DFT results

According to HSE06 on r2SCAN geometries, a Ga atom (bonded to 6 O; 3.05 Å from the defect) at interstitial H (charge -1; as H on metal; nearest metals In at 1.8 Å, In at 1.8 Å, Ga at 2.7 Å, Ga at 3.1 Å and In at 3.2 Å) in amorphous InGaZnO4 (remark: such values missed their lab check; a learned potential made the glass; usually not the lowest form at this charge) has a NQCC C_Q for Ga-71 of -18.5 MHz.
At the HSE06 on r2SCAN+rVV10 geometries level, AlN in the NaCl (B1) structure with 18.8% germanium on the metal sites and compensating metal vacancies on 6.25% of them (no applied stress, one SQS realization with cell contents Al36Ge9N48) (remark: the same calculation in r2SCAN+rVV10 missed its lab check) shows an E − Ewz of 365.1 meV per formula unit.
According to B3LYP-D4/C-PCM, the second transition state in the aqueous cleavage of the Si-F bond of Si(OH)3-F by NH3 (3 further explicit waters, etchant at 1 mol/L, associative path; at this point: Si-F breaks) has a length of the Si–F bond to the leaving group of 2.469 Å and a modulus of the imaginary frequency ωi of 95 cm-1.
According to PBE0-D3(BJ), the gas-phase reaction P(SMe)3 → P(SMe)2 + SMe has a P-S bond length to the leaving ligand in the reactant of 2.114 Å, a total Wiberg-Mayer bond order to the leaving ligand of 0.97, a relaxed stretching force constant of the bond being broken of 193 N/m, a q_Bader(leaving ligand) in the reactant of -0.33 e and a vertical bond dissociation energy, electronic energy only of 267 kJ mol⁻¹.
At the B2GP-PLYP-D3(BJ)//ωB97X-D3(BJ) level, the gas-phase ion-pair formation e⁻ + Hacac → CH3C(O)CHC(CH2)OH⁺ (rearranged) + H⁻ + e⁻ (parent molecule: acetylacetone (enol)) (remark: not checked against measurements) shows a thermochemical threshold at 0 K of 11.85 eV.
At the rev-vdW-DF2 level, subsurface N_i in Ru(0001) (N coverage 10.5 atoms/nm² (6 per cell), most weakly bound atom at its most stable subsurface site within 2.15 Å of the surface, the rest staying adsorbed) shows a N height above the topmost atoms of the clean surface of -1.12 Å, a shortest N–Ru distance of 1.88 Å, a r(N···N) to the closest other N in the layer of 3.17 Å and a Bader charge on N of -0.88 e.
According to r2SCAN+rVV10, the band of the rock of CH3 bonded to N (the 2nd highest in wavenumber of 3 such; 2 modes per cell) at the reacting site after the step N-H* + SiMe2(NMe2)2 → N-SiMe(NMe2)2* + CH4 on β-Si3N4(0001) with 6.0 NH2 and 6.0 NH per nm² (1.5 nm² cell) (remark: not checked against measurements; the product may have lower forms) has an IR intensity per cell with the field normal to the surface of 1.8 km/mol.
At the r2SCAN+rVV10 level, a substrate-free film with 4 layers of cations cut parallel to (100) from a theta-phase Al2O3 crystal (C2/m) (bare slab, Miller indices for a 11.8 × 2.9 × 5.6 Å cell) (remark: not checked against measurements; the k-mesh can miss a band edge) shows an ionization energy averaged over both surfaces of 7.23 eV, an electron affinity referenced to the mean vacuum level of the two surfaces of 1.98 eV and a calculated bandgap energy (counting any surface states) of 5.26 eV.